Calculated properties

a Ga vacancy with added 3 H near the interface of amorphous SiO2 on amorphous InGaZnO4 (model 2), 2.4 Å into the amorphous InGaZnO4 from interface 1 by DFT-HSE06 (remark: one site in one model; includes a wider rearrangement of the stack; an unsure charge correction; this method missed its lab check) -> trap energy ET − EV for the +4/0 transition, with respect to the a-InGaZnO₄ valence band 1.05 eV
V_O with NH added, near the amorphous Al₂O₃/amorphous InGaZnO₄ interface, depth in a-InGaZnO₄ = 2.4 Å, relative to interface 1 by HISS (remark: one site in one model; the same calculation in HSE06 missed its lab check) -> trap energy ET − EV for the +2/0 transition, with respect to the a-InGaZnO₄ valence band 1.58 eV
O vacancy with added S near the amorphous HfO₂/amorphous InGaZnO₄ interface, depth in a-InGaZnO₄ = 0.8 Å, relative to interface 1 by DFT-HSE06 (remark: one site in one model; one charge is only metastable; the glass itself may hold the carrier; the passivant doesn't stay bonded at the defect; includes a wider rearrangement of the stack; this method missed its lab check) -> trap energy ET − EV for the +4/+3 transition, with respect to the a-InGaZnO₄ valence band 3.12 eV